DFT results

With HSE06 ΔSCF on r2SCAN geometries, we obtain for a Zn atom (neighbours O at 1.94, 1.97, 1.98 and 2.11 Å; nearest metal Zn at 2.80 Å; 2.64 Å from the defect) at an O vacancy (charge +2; the missing O was bonded to 2 In and 2 Zn; nearest metals In at 2.1 Å, Zn at 2.6 Å, Zn at 2.6 Å, In at 2.7 Å and Zn at 3.2 Å) in amorphous In-Zn mixed oxide with a molar In-to-Zn ratio of 1:3 (remark: not checked against measurements; a learned potential made the glass; includes a lasting rearrangement of the glass; without the cell's charged background, about 0.2 eV higher per unit of positive charge) a ΔBE(Zn 2p) relative to the Zn mean in the defect-free film of 0.40 eV.

Calculations on a Zn atom (neighbours O at 1.97, 2.03, 2.03 and 2.09 Å; nearest metal In at 2.90 Å; 2.15 Å from the defect) at an O vacancy (charge +2; the missing O was bonded to 1 Ga and 3 Zn; nearest metals Ga at 2.1 Å, Zn at 2.2 Å, Zn at 2.3 Å, Zn at 2.7 Å and Zn at 3.2 Å) in amorphous oxide with a metal composition of In:Ga:Zn = 2:1:2 with LAK ΔSCF on r2SCAN geometries (remark: not checked against measurements; a learned potential made the glass; includes a lasting rearrangement of the glass; without the cell's charged background, about 0.2 eV higher per unit of positive charge) yield a ΔBE(Zn 2p) relative to the Zn mean in the defect-free film of 0.37 eV.

With LAK ΔSCF on r2SCAN geometries, we obtain for a Zn atom (with a share of the trapped electrons; neighbours O at 1.95, 1.97 and 1.99 Å; nearest metal Ga at 2.44 Å; 1.52 Å from the defect) at an O vacancy (charge 0; the missing O was bonded to 2 Ga and 1 Zn; nearest metals Zn at 1.5 Å, Ga at 1.5 Å, Ga at 2.6 Å, In at 3.3 Å and In at 3.8 Å) in low-density amorphous InGaZnO4 (5.24 g/cm³) (remark: not checked against measurements; a learned potential made the glass; includes a lasting rearrangement of the glass) a ΔBE(Zn 2p) relative to the Zn mean in the defect-free film of -0.55 eV.

Calculations on a Zn atom (neighbours O at 1.95, 1.98, 2.05 and 2.07 Å; nearest metal In at 3.11 Å) in amorphous oxide with a metal composition of In:Ga:Zn = 1:3:6 (defect-free, melt-quenched sample 3) with r2SCAN ΔSCF (remark: not checked against measurements; a learned potential made the glass) yield a ΔBE(Zn 2p) relative to the Zn mean in the defect-free film of -0.25 eV.

Calculations on a Zn atom (neighbours O at 1.97, 1.98 and 2.17 Å; H at 1.53 Å; nearest metal Zn at 2.83 Å; 1.53 Å from the defect) at interstitial H (charge -1; as H on metal; nearest metals Zn at 1.5 Å, In at 2.0 Å, In at 3.3 Å, Zn at 3.6 Å and In at 3.7 Å) in amorphous oxide with a metal composition of In:Ga:Zn = 1:1:2 with LAK ΔSCF on r2SCAN geometries (remark: not checked against measurements; a learned potential made the glass; usually not the lowest form at this charge; includes a lasting rearrangement of the glass; without the cell's charged background, about 0.2 eV higher per unit of positive charge) yield a ΔBE(Zn 2p) relative to the Zn mean in the defect-free film of 0.37 eV.

With PBEsol ΔSCF on HSE06 geometries, we obtain for a Zn atom (bonded to 5 O at 1.96 to 2.18 Å; 3.8 Å into the amorphous InGaZnO4 from the interface) in a stack of all-amorphous SiO2-on-InGaZnO4 stack (remark: atoms' shifts narrowly missed their lab check; one small model of the interface) a zinc 2p binding energy minus its average over the interior of the amorphous InGaZnO4 layer of -0.22 eV, an initial-state Zn 2p core-level shift with respect to the average line position inside the a-InGaZnO4 of -0.24 eV and a total minus initial-state Zn 2p core-level shift (both relative to the mean line inside the amorphous InGaZnO4) of 0.02 eV.

With r2SCAN ΔSCF, we obtain for a Zn atom (neighbours O at 1.88, 2.00, 2.03 and 2.03 Å; nearest metal Zn at 2.74 Å) in amorphous oxide with a metal composition of In:Ga:Zn = 4:2:3 (defect-free, melt-quenched sample 2) (remark: not checked against measurements; a learned potential made the glass) a ΔBE(Zn 2p) relative to the Zn mean in the defect-free film of 0.24 eV.

Calculations on a Zn atom (neighbours O at 1.93, 2.00 and 2.01 Å; H at 1.69 and 2.09 Å; nearest metal Ga at 3.11 Å; 1.69 Å from the defect) at an O vacancy holding two H (charge 0; as two H on metals; the missing O was bonded to 2 Ga and 1 Zn; nearest metals Ga at 1.8 Å, Zn at 1.9 Å, Ga at 2.2 Å, Zn at 3.2 Å and Ga at 3.2 Å) in amorphous Ga-Zn mixed oxide with a molar Ga-to-Zn ratio of 1:1 with HSE06 ΔSCF on r2SCAN geometries (remark: not checked against measurements; a learned potential made the glass) yield a ΔBE(Zn 2p) relative to the Zn mean in the defect-free film of -0.11 eV.

Calculations on a Zn atom (neighbours O at 1.88, 1.95, 1.99 and 2.00 Å; nearest metal Zn at 2.70 Å; 3.9 Å from the defect) at interstitial H (charge +1; as a hydroxyl; nearest metals Zn at 2.5 Å, In at 2.6 Å, Ga at 2.7 Å, In at 2.8 Å and Zn at 2.9 Å) in amorphous oxide with a metal composition of In:Ga:Zn = 1:1:4 with r2SCAN ΔSCF (remark: not checked against measurements; a learned potential made the glass; without the cell's charged background, about 0.2 eV higher per unit of positive charge) yield a ΔBE(Zn 2p) relative to the Zn mean in the defect-free film of -0.53 eV.

With PBEsol ΔSCF on HSE06 geometries, we obtain for a Zn atom (bonded to 5 O at 1.96 to 2.20 Å; 2.7 Å into the amorphous InGa3Zn2O8 from the interface) in a stack of all-amorphous HfO2-on-InGa3Zn2O8 stack (remark: atoms' shifts narrowly missed their lab check; one small model of the interface) a zinc 2p binding energy minus its average over the interior of the amorphous InGa3Zn2O8 layer of -0.15 eV, an initial-state Zn 2p core-level shift with respect to the average line position inside the a-InGa3Zn2O8 of -0.26 eV and a total minus initial-state Zn 2p core-level shift (both relative to the mean line inside the amorphous InGa3Zn2O8) of 0.11 eV.

Calculations on a Zn atom (bonded to 4 O at 1.93 to 2.05 Å; 5.3 Å into the amorphous InGaZn4O7 from the interface) in a stack of all-amorphous Al2O3-on-InGaZn4O7 stack with r2SCAN ΔSCF on HSE06 geometries (remark: atoms' shifts narrowly missed their lab check; one small model of the interface) yield a zinc 2p binding energy minus its average over the interior of the amorphous InGaZn4O7 layer of 0.15 eV.

With LAK ΔSCF on r2SCAN geometries, we obtain for a Zn atom (neighbours O at 1.92, 1.99, 2.00 and 2.01 Å; nearest metal Zn at 2.91 Å) in amorphous oxide with a metal composition of In:Ga:Zn = 2:2:1 (defect-free, melt-quenched sample 7) (remark: not checked against measurements; a learned potential made the glass) a ΔBE(Zn 2p) relative to the Zn mean in the defect-free film of -0.44 eV.

With HSE06 ΔSCF on r2SCAN geometries, we obtain for a Zn atom (neighbours O at 1.93, 1.96, 1.99 and 2.00 Å; nearest metal Zn at 2.94 Å; 2.61 Å from the defect) at interstitial H (charge +1; as a hydroxyl; nearest metals Zn at 2.6 Å, In at 2.8 Å, Zn at 2.8 Å, In at 2.9 Å and Ga at 3.0 Å) in amorphous oxide with a metal composition of In:Ga:Zn = 5:1:3 (remark: not checked against measurements; a learned potential made the glass; includes a lasting rearrangement of the glass; without the cell's charged background, about 0.2 eV higher per unit of positive charge) a ΔBE(Zn 2p) relative to the Zn mean in the defect-free film of 0.17 eV.

Calculations on a Zn atom (neighbours O at 1.92, 1.94, 2.01 and 2.02 Å; nearest metal Zn at 2.74 Å) in amorphous Ga-Zn oxide (Ga:Zn = 1:2) (defect-free, quenched sample 1) with HSE06 ΔSCF on r2SCAN geometries (remark: not checked against measurements; a learned potential made the glass) yield a ΔBE(Zn 2p) relative to the Zn mean in the defect-free film of 0.35 eV.

With HSE06 ΔSCF on r2SCAN geometries, we obtain for the oxygen self-interstitial in ZnO (charge 0, atom: Zn with 4 O at 1.93 to 1.97 Å, 1.9 Å from the defect) (remark: such values missed their lab check, which had only other elements) an EB(Zn 2p) − EB(Zn 2p, perfect crystal) of 0.04 eV.

Calculations on a Zn atom (neighbours O at 1.91, 1.92 and 2.02 Å; H at 1.74 Å; nearest metal In at 3.12 Å; 1.74 Å from the defect) at an O vacancy holding one H (charge -1; as H on metal; the missing O was bonded to 3 In and 1 Zn; nearest metals Zn at 1.8 Å, In at 1.8 Å, In at 2.2 Å, Zn at 2.9 Å and In at 3.2 Å) in amorphous In-Zn mixed oxide with a molar In-to-Zn ratio of 2:1 with r2SCAN ΔSCF (remark: not checked against measurements; a learned potential made the glass; it may ionize in a larger cell; metals trap two of the electrons, and in HSE06 such forms are almost never as stable as charge +1; without the cell's charged background, about 0.2 eV higher per unit of positive charge) yield a ΔBE(Zn 2p) relative to the Zn mean in the defect-free film of 0.26 eV.

Calculations on a Zn atom (with a share of the trapped electrons; neighbours O at 1.96, 2.00 and 2.04 Å; nearest metal Ga at 2.46 Å; 1.52 Å from the defect) at an O vacancy (charge 0; the missing O was bonded to 1 In, 1 Ga and 2 Zn; nearest metals Ga at 1.5 Å, Zn at 1.5 Å, Zn at 2.3 Å, In at 2.7 Å and Ga at 3.4 Å) in amorphous oxide with a metal composition of In:Ga:Zn = 1:3:2 with LAK ΔSCF on r2SCAN geometries (remark: not checked against measurements; a learned potential made the glass) yield a ΔBE(Zn 2p) relative to the Zn mean in the defect-free film of -0.21 eV.

With PBEsol ΔSCF on r2SCAN geometries, we obtain for the zinc–hydrogen complex (Zn_Si–H_i) in Si (charge -1, atom: Zn with 1 H at 1.72 Å and 3 Si at 2.31 to 2.34 Å, part of the defect) (remark: such values missed their lab check, which had only other elements; one k-point can split like atoms by about 0.3 eV) a Zn 2p core-level shift with respect to Zn_Si in the -2 charge state of 0.69 eV.

Calculations on a Zn atom (neighbours O at 1.88, 1.90, 1.93 and 2.30 Å; nearest metal In at 3.01 Å) in amorphous In-Zn oxide (In:Zn = 1:1) (defect-free, quenched sample 2) with LAK ΔSCF on r2SCAN geometries (remark: not checked against measurements; a learned potential made the glass) yield a ΔBE(Zn 2p) relative to the Zn mean in the defect-free film of 0.26 eV.

With r2SCAN ΔSCF on HSE06 geometries, we obtain for a Zn atom (bonded to 4 O at 1.87 to 2.11 Å; 4.0 Å from the defect's centre; 1.3 Å into the amorphous HfO2 from the interface) at an O vacancy with added F (charge +1; 0.8 Å into the amorphous InGaZnO4 from the interface) in a stack of amorphous HfO2 on amorphous InGaZnO4 (remark: atoms' shifts narrowly missed their lab check; one small model of the interface; includes a wider rearrangement of the stack; atoms move off their sites; the band offset between the layers probably has the wrong sign) a Zn 2p core-level shift with respect to the mean binding energy in the interior of a-InGaZnO4 without the defect of -0.16 eV.

With LAK ΔSCF on r2SCAN geometries, we obtain for a Zn atom (neighbours O at 1.88, 1.93 and 2.00 Å; nearest metal In at 3.00 Å; 2.36 Å from the defect) at an O vacancy (charge +2; the missing O was bonded to 2 In and 2 Zn; nearest metals In at 2.2 Å, In at 2.3 Å, Zn at 2.4 Å, Zn at 2.8 Å and Zn at 3.0 Å) in amorphous In-Ga-Zn oxide (In:Ga:Zn = 3:1:1) (remark: not checked against measurements; a learned potential made the glass; without the cell's charged background, about 0.2 eV higher per unit of positive charge) a ΔBE(Zn 2p) relative to the Zn mean in the defect-free film of 0.57 eV.

With r2SCAN ΔSCF, we obtain for a Zn atom (neighbours O at 1.89, 1.96, 2.03 and 2.20 Å; nearest metal Zn at 2.76 Å) in amorphous oxide with a metal composition of In:Ga:Zn = 2:1:1 (defect-free, melt-quenched sample 4) (remark: not checked against measurements; a learned potential made the glass) a ΔBE(Zn 2p) relative to the Zn mean in the defect-free film of 0.08 eV.

With r2SCAN ΔSCF, we obtain for a Zn atom (neighbours O at 1.93, 1.99, 2.05 and 2.08 Å; nearest metal Ga at 2.88 Å; 2.45 Å from the defect) at interstitial H (charge +1; as a hydroxyl; nearest metals Ga at 2.4 Å, Ga at 2.4 Å, Zn at 2.4 Å, Ga at 2.7 Å and Zn at 2.8 Å) in amorphous In-Ga-Zn oxide (In:Ga:Zn = 1:2:1) (remark: not checked against measurements; a learned potential made the glass; without the cell's charged background, about 0.2 eV higher per unit of positive charge) a ΔBE(Zn 2p) relative to the Zn mean in the defect-free film of 0.25 eV.

With PBEsol ΔSCF on HSE06 geometries, we obtain for a Zn atom (bonded to 4 O at 1.90 to 2.07 Å; 6.1 Å into the amorphous In3GaZn2O8 from the interface) in a stack of amorphous HfO2 on amorphous In3GaZn2O8 (remark: atoms' shifts narrowly missed their lab check; one small model of the interface) a zinc 2p binding energy minus its average over the interior of the amorphous In3GaZn2O8 layer of 0.09 eV, an initial-state Zn 2p core-level shift with respect to the average line position inside the a-In3GaZn2O8 of 0.14 eV and a total minus initial-state Zn 2p core-level shift (both relative to the mean line inside the amorphous In3GaZn2O8) of -0.05 eV.